Q: What does r²SCAN give for BaRhGa6 (#123)?
A: The Ga–Ga nearest-neighbor distance is 2.57 Å, the shortest Rh–Ga bond length is 2.57 Å and the shortest Ba–Ga bond length is 3.36 Å.

Task: estimate the r²SCAN result for Nb4NiBi2 (#140).
Answer: Ni–Ni nearest-neighbor distance 2.41 Å, shortest Nb–Ni bond length 2.61 Å and shortest Nb–Bi bond length 2.96 Å

Task: estimate the r²SCAN result for VSiSb (P4/nmm).
Answer: Si–Si nearest-neighbor distance 2.51 Å, shortest V–Si bond length 2.56 Å and shortest V–Sb bond length 2.73 Å

Q: What does r²SCAN give for Y2AgNpO8 (#12) (remark: Its Ag is formally divalent, but has no moment here. Opposed spins weren't tried, and may lie lower and have a far wider gap, so this state and its values may be false)?
A: The shortest Np–O bond length is 1.86 Å, the shortest Ag–O bond length is 2.00 Å and the shortest Y–O bond length is 2.20 Å.

Task: estimate the r2SCAN+U result for Y6NpO12 (#148).
Answer: shortest Np–O bond length 2.07 Å and shortest Y–O bond length 2.21 Å

Q: What does r²SCAN give for Zr2Ta3Ge4 (#14)?
A: The Ge–Ge nearest-neighbor distance is 2.57 Å, the shortest Ta–Ge bond length is 2.58 Å and the shortest Zr–Ge bond length is 2.77 Å.

Task: estimate the r2SCAN+rVV10 result for CsTlHfCl6 (#163).
Answer: shortest Hf–Cl bond length 2.46 Å, shortest Tl–Cl bond length 3.19 Å and shortest Cs–Cl bond length 3.39 Å

Q: What does r²SCAN give for K2SrHfH8 (I-4)?
A: The shortest Hf–H bond length is 1.96 Å, the shortest Sr–H bond length is 2.49 Å and the shortest K–H bond length is 2.55 Å.

Task: estimate the r2SCAN+rVV10 result for TlEu2Se3 (Immm).
Answer: shortest Eu–Se bond length 2.97 Å and shortest Tl–Se bond length 3.01 Å

Q: What does r²SCAN give for VCoRuZn (#216)?
A: The shortest Co–Zn bond length is 2.53 Å, the shortest V–Co bond length is 2.53 Å and the shortest V–Ru bond length is 2.53 Å.

Q: What does r²SCAN give for Ca2Ni4SnSi (P-3m1)?
A: The shortest Ni–Si bond length is 2.42 Å, the shortest Ni–Sn bond length is 2.43 Å and the shortest Ca–Ni bond length is 2.73 Å.

Task: estimate the r2SCAN+U result for K2NpI2Cl4 (#139).
Answer: shortest Np–Cl bond length 2.58 Å, shortest Np–I bond length 3.04 Å and shortest K–I bond length 3.74 Å

Q: What does r2SCAN+rVV10 give for RbKCeBr6 (#163)?
A: The shortest Ce–Br bond length is 2.79 Å, the shortest K–Br bond length is 3.26 Å and the shortest Rb–Br bond length is 3.38 Å.

Task: estimate the r²SCAN result for Hf4SnC2Te (#187).
Answer: shortest Hf–C bond length 2.30 Å, shortest Hf–Te bond length 2.92 Å and shortest Hf–Sn bond length 3.07 Å

Task: estimate the r²SCAN result for DyCu4Ag (#216).
Answer: Cu–Cu nearest-neighbor distance 2.48 Å, shortest Cu–Ag bond length 2.93 Å and shortest Dy–Cu bond length 2.93 Å

Q: What does r²SCAN give for Ca3Pd5Ga6 (#59)?
A: The shortest Pd–Ga bond length is 2.55 Å, the shortest Ca–Pd bond length is 2.97 Å and the shortest Ca–Ga bond length is 2.99 Å.

Q: What does r2SCAN+rVV10 give for trigonal Se (P3121)?
A: The Se–Se nearest-neighbor distance is 2.39 Å.

Task: estimate the r²SCAN result for Tl2Mn2VSe4 (#12).
Answer: shortest Mn–Se bond length 2.43 Å, shortest V–Se bond length 2.71 Å and shortest Tl–Se bond length 3.33 Å

Q: What does r²SCAN give for CaAg2Al5 (Immm)?
A: The shortest Ag–Al bond length is 2.56 Å and the shortest Ca–Ag bond length is 3.17 Å.

Task: estimate the r²SCAN result for ScNi5 (P6/mmm).
Answer: Ni–Ni nearest-neighbor distance 2.35 Å and shortest Sc–Ni bond length 2.71 Å

Q: What does r2SCAN+rVV10 give for TlPmMgBr6 (#163)?
A: The shortest Mg–Br bond length is 2.68 Å, the shortest Pm–Br bond length is 2.87 Å and the shortest Tl–Br bond length is 3.26 Å.

Task: estimate the r2SCAN+rVV10 result for Cs5Ti2S6 (C2/c).
Answer: shortest Ti–S bond length 2.24 Å and shortest Cs–S bond length 3.36 Å

Task: estimate the r²SCAN result for BiInV2O8 (P-3m1).
Answer: shortest V–O bond length 1.62 Å, shortest In–O bond length 2.15 Å and shortest Bi–O bond length 2.41 Å

Task: estimate the r2SCAN+rVV10 result for Cs2Cd2Te2S (#12).
Answer: shortest Cd–S bond length 2.48 Å, shortest Cd–Te bond length 2.87 Å and shortest Cs–S bond length 3.41 Å